Calculated properties

Crystal & Symmetry & Case & Theory & Remark & Result \\
\hline
initial intermediate in aqueous-phase Si–O bond breaking by H$_3$PO$_4$ in the Si(OH)$_2$F–OSiH$_3$ cluster model of SiO$_2$ & - & 2 further explicit waters, etchant at 1 mol/L, associative path; at this point: adduct & ωB97M-V/SMD//B3LYP-D4 & - & Wiberg bond order between the central Si and the leaving O 0.69; net atomic charge of the silicon centre from intrinsic atomic orbitals 1.93 e; q$_{IAO}$(leaving O) -1.02 e \\
amorphous SiO$_2$ with 4.1 OH/nm² & - & band of the antisymmetric Si-Cl stretch of Cl bonded to Si (the lower in wavenumber of 2 such; one mode per cell) at the reacting site after the step O-H* + SiCl4 → O-SiCl3* + HCl, 1.5 nm² supercell & r²SCAN+rVV10 & one small patch, and a learned potential made the glass; the product may have lower forms & d$_{avg}$ of the bonds involved in the stretching mode 2.033 Å; bond-parallel Cartesian force constant k$_∥$ between the two bonded atoms 15.2 eV/Å² \\
Ga solute atom at the Σ9 (114) symmetric tilt grain boundary about the [1-10] axis in body-centred cubic Mo & - & solute concentration at the boundary of 1 atom/0.84 nm² & RPBE & only its sign in r2SCAN was checked against measurements & Δ(2γ_int) per solute atom in the Rice-Wang model, solute in the as-cleaved position (negative = embrittling) -1.06 eV \\
reaction of IrH$_3$F$_3$ with H$_2$ to form IrH$_4$F$_2$ and HF in the gas phase & - & - & ωB97X-D3(BJ) & - & H–F internuclear separation for the new bond in the second-listed product 0.93 Å; Mayer bond order of the second product's new hydrogen–fluorine bond 0.97 \\
SiH$_3$CH$_3$* → CH$_3$* + SiH$_3$* on Si-terminated Mo$_3$Si(110) with 3.0 CO nm⁻² preadsorbed & - & 1.35 nm² surface supercell & harmonic transition-state theory on RPBE//rev-vdW-DF2 & - & log10(k$_f$/s⁻¹) at 200 °C 2.4; log10(k$_f$/s⁻¹) at 300 °C 4.1; log10(k$_f$/s⁻¹) at 400 °C 5.4; log10 of the site-normalized backward rate constant in s⁻¹ at unit coverages, 300 °C 5.7; log10 of the reactive sticking probability at 300 °C, assuming no blocking by the layer -6.9 \\
HfO$_2$ (polar orthorhombic, No. 29) doped with Mg and Nb on 3.12% and 6.25% of the cation sites respectively & - & no applied stress, random alloy modelled by one Hf$_{29}$Nb$_2$MgO$_{64}$ SQS, single-domain, axis convention: 1 the longest axis, 3 parallel to P on the fluorite-referenced branch & r²SCAN+rVV10 & - & clamped-ion piezoelectric coefficient e33 0.62 C m⁻²; internal-strain contribution to the piezoelectric constant e33 -2.03 C m⁻²; elastic stiffness coefficient C33, clamped-ion contribution 453 GPa \\
surface step H$_2$* + Cl* → HCl* + H* on the mixed Al/Rh-terminated RhAl(110) surface carrying 6.9 preadsorbed Cl per nm² & - & 1.01 nm² surface supercell & r²SCAN+rVV10//rev-vdW-DF2 & the same calculation in rev-vdW-DF2 missed its lab check on clean surfaces' barriers; an adsorbed state may be short-lived & reverse E$_a$ relative to isolated adsorbed products 0.69 eV \\
process Hf(NH$_3$)F$_3$(a) → Hf(NH$_2$)(HF)F$_2$(a) at the Hf/N-terminated HfN(100) surface & - & - & rev-vdW-DF2 & this method missed its lab check & reaction barrier measured from the adsorbed reactant 1.71 eV \\
C & Fd-3m & Cd on C's site, charge +1, spin 3/2, about Td symmetry, nucleus: C with 4 C at 1.52 to 1.55 Å, 2.27 Å from the atom with the most spin, mean of 12 alike & HSE & - & ¹³C Fermi contact term a 10.2 MHz; b(¹³C) (where A∥ = a + 2b) 1.80 MHz; net spin within the atom's Voronoi cell 0.039 electrons; N$_s$↑ − N$_s$↓ in the atom's PAW sphere 0.005 electrons; atomic p spin population ρ$_p$ (PAW sphere) 0.025 electrons \\
reaction of H$_3$PO$_4$ with SiF$_3$–NHCH$_3$ (model compound for SiCN) that cleaves the Si–N linkage in aqueous solution & - & 3 extra explicit H2O, [etchant] = 1 M, associative pathway & r²SCAN-D4/SMD//B3LYP-D4 & this method missed its lab check; no saddle was found, so a constrained structure stands in for it & ΔG of TS1 for Si-O bond formation at 25 °C with respect to the separate reactants 26.7 kJ mol⁻¹ \\
NiSi$_2$ & Fm-3m & vacancy-assisted antimony migration, substituting for Si, as a complex with a vacant Si site & PBEsol on r²SCAN geometries & not checked against measurements & solute–vacancy binding energy (positive = attractive) 0.73 eV \\
the reaction SiH3Cl* → SiH2Cl* + H* on Co/Si-terminated CoSi(100) precovered with 1.3 iPr-amd per nm² & - & 1.56 nm² cell, iPr-amd: N,N'-diisopropylacetamidinate & rev-vdW-DF2 & this method missed its lab check on clean surfaces' barriers; the clean surface's value is doubtful; the clean surface's cell may differ in width & coverage-induced shift of the transition-state energy from its clean-surface value, both relative to the gas phase -0.16 eV \\
monoclinic As2Se3 & P21/c & Li on As's site, on the 4e site with 3 Se neighbours at a mean 2.42 Å & G0W0@r²SCAN + r²SCAN+rVV10 relaxation energies & not converged with the cell's size; not checked against measurements & transition level ε(+2/0) measured from the VBM 0.59 eV \\
interstitial oxygen close to the interface between Al$_2$O$_3$ and GaN(0001) & - & 5.9 Å into the GaN from interface 1, the Ga face, (0001), of GaN against Al2O3, bonded to 4 Ga at charge +2, bonded to 3 Ga + 1 N at charge 0 & HSE & one site in one model; includes a wider rearrangement of the stack; the defect moves or rebonds away from this site; this method missed its lab check & thermodynamic charge transition level ε(+2/+1) referenced to the GaN valence band maximum 1.51 eV; distance below the GaN CBM of the Fermi level at which charge states +2 and +1 have equal formation energy 1.70 eV; thermodynamic transition level ε(+2/+1) relative to the valence band maximum of amorphous Al$_2$O$_3$ 1.88 eV; E$_C$ − E$_t$ (+2/+1, a-Al$_2$O$_3$) 3.55 eV; thermodynamic charge transition level ε(+1/0) referenced to the GaN valence band maximum 1.57 eV; distance below the GaN CBM of the Fermi level at which charge states +1 and 0 have equal formation energy 1.64 eV \\
V_N–H complex near the Si(001)/Si$_2$N$_2$O interface & - & distance from interface 1 into the Si: 0.2 Å & HSE & one site in one model; one charge is only metastable; the passivant doesn't stay bonded at the defect; the defect moves or rebonds away from this site; includes a wider rearrangement of the stack; its depth differs with its charge; this method missed its lab check & energy of the +2/0 charge transition level above the valence-band maximum of silicon -0.19 eV \\
clean Ta(110) surface & - & surface Ta atom (bonded to 10 Ta, and to Ta of the adsorbate; 0.3 Å below the adsorbate-free surface's top heavy atom) beside the adsorbed product of the step TaCl5 → TaCl4* + Cl*, adsorption density 0.81 nm⁻² & PBEsol ΔSCF on r²SCAN+rVV10 geometries & its lab check passed, but had no case like this; the product may have lower forms & Ta 4f7/2 core-level binding energy relative to E$_F$ (calibrated against one experimental peak) 21.34 eV; Ta 4f7/2 core-level shift with respect to the substrate line -0.23 eV \\
4H-SiC & P6$_3$mc & vanadium dopant on a silicon site paired with a fluorine dopant on a carbon site, 4H polytype, charge 0, spin 1, on the hexagonal site of Si and the quasi-cubic site of C, about Cs symmetry, nucleus: Si with 4 C at 1.86 to 1.89 Å, 3.05 Å from the atom with the most spin, mean of 2 alike & HSE & the isotropic part lacks core polarization & ²⁹Si a$_{iso}$ -4.83 MHz; ²⁹Si anisotropic hyperfine parameter b (with A∥ = a + 2b) -0.51 MHz \\
otherwise H-passivated (110) surface of Si & - & band of the Si-H stretch of SiH bonded to Ge and two Si (one mode per cell) at the reacting site before the step Br* + H* → HBr(g) (at two bonded surface atoms (Ge-Br and Ge-H)), 1.3 nm² supercell & GGA-PBEsol & not checked against measurements & IR intensity per cell with the field normal to the surface 4.2 km/mol \\
surface reaction Ti(CH$_3$)Cl$_3$* → Ti(CH$_2$)Cl$_3$* + H* on aluminum-terminated Al$_3$Ti(110) precovered with 7.1 CH$_3$/nm² & - & 1.4 nm² surface supercell & r²SCAN+rVV10//rev-vdW-DF2 & the same calculation in rev-vdW-DF2 missed its lab check on clean surfaces' barriers; an adsorbed state may be short-lived; the layer has a lower arrangement that the search missed; the layer rearranges into a higher form than its reference, and a lower one may exist; the search may have missed a lower arrangement of the layer; the layer is metastable; a lower path may have been missed & reaction barrier measured from the adsorbed reactant 1.97 eV \\
bixbyite Y$_2$O$_3$ & - & (Si$_{Y}$–Ge$_{Y}$) defect complex, q = +2, point group C1 & HSE06 at r²SCAN's lattice & - & average Si–O bond length over 4 bonds to the defect Si 1.682 Å \\
amorphous In-Ga-O with In:Ga = 2:1 & - & O atom (bonded to 3 In and 1 Ga at 1.90 to 2.32 Å), melt-quench model no. 3, without defects & HSE06 on r²SCAN geometries & such values missed their lab check; a learned potential made the glass; the sign means little, as η is near 1 & ¹⁷O NMR quadrupolar coupling parameter C_Q -1.95 MHz \\
Mo_Zn-doped MgZnO$_2$ (Pmc21) at 6.25% site fraction, 1.3×10²¹ Mo/cm³ & - & ordered alloy, periodic array of neutral dopants, at the undoped r2SCAN lattice, site symmetry 1, no spin-orbit coupling & r²SCAN & not checked against measurements; another form is close in energy, and other methods may prefer it; dopant states pin the Fermi level, so the carrier count is an estimate & doping-induced conduction band edge shift ΔE$_c$ for the lowest split level (majority spin) -0.350 eV; spectral weight carried by the lowest component of the split majority-spin conduction band edge 63 %; majority-spin energy shift due to doping of the second-lowest-lying level of the split conduction band bottom 0.588 eV; majority-spin weight of the second-lowest level split from the CBM 29 % \\
2H-MoTe$_2$ & P6$_3$/mmc & Ca$_{Mo}$ center, chemical potentials referenced to the elemental phases & rev-vdW-DF2 with HSE06 band edges & not checked against measurements & energy of defect formation with the Fermi level at the gap centre 0.61 eV; preferred defect charge q with the electron chemical potential at mid-gap -1 e \\
V_O defect in the vicinity of the interface between Al$_2$O$_3$ and the As-terminated (001) surface of GaAs & - & depth 2.2 Å into a-Al$_2$O$_3$ above interface 1, the upper GaAs(001) face with As termination, bonded to 4 Al & HSE & one site in one model; this method missed its lab check & isotropic Al-27 hyperfine coupling constant of the atom with the largest spin density, charge state +1 987.9 MHz \\